DFT results

crystal  space group  theory  result
Al2MgO4 spinel  -  r²SCAN+rVV10  Debye-averaged speed of sound 5.97 km/s; maximum sound velocity over all directions 10.66 km/s; minimum acoustic velocity v_min over all propagation directions 4.13 km/s; Zac (polycrystalline) 35.2 MRayl; Cahill's glass limit of the phonon thermal conductivity at 300 K 1.66 W/m·K
Nb3B2  P4/mbm, tetragonal  DFT (r2SCAN)  E_f -0.72 eV/atom
Y2AsS  R-3m, rhombohedral  DFT (r2SCAN)  line resistivity at 8 nm linewidth and 300 K (square cross-section, r2SCAN with any spin-orbit coupling correction) 38.5 uOhm cm; Drude scattering time τ at 300 K 11.1 fs; ρph(77 K) from Ziman's formula (r2SCAN, with any SOC correction) 2.47 uOhm cm; unscreened plasma frequency ωp from the r²SCAN functional 5.00 eV; d ln ρe-ph/dT at T = 300 K (r2SCAN, SOC-corrected where applicable) 0.368 % per K; r2SCAN electrical resistivity anisotropy ratio (max/min, including any SOC correction) 1.16
Bi4ZnLa2 (1 1 2) surface  P-4m2, tetragonal  DFT (r2SCAN)  work function 4.04 eV